Computed values

According to PBEsol, InB3Al2N6 [P3m1, no. 156] has a mean electron effective mass of 0.88 electron masses. At the PW91 level, an isolated sheet of CdI2 (biaxially strained in plane by +1%) shows a mean electron effective mass of 0.51 electron masses. According to GFN1-xTB (tight binding), ordered MoS0.25Se1.75 [P3m1, no. 156] (ε_biax = -1% in the (0001) plane) (remark: doubtful: it relaxed to a cell whose proportions differ from the given one's by over 8%) has a mean electron effective mass of 0.92 electron masses. At the PBEsol level, ScTaO4 [Cmmm, no. 65] (fixed YTaO4 cell) (remark: doubtful) shows a mean electron effective mass of 0.91 electron masses.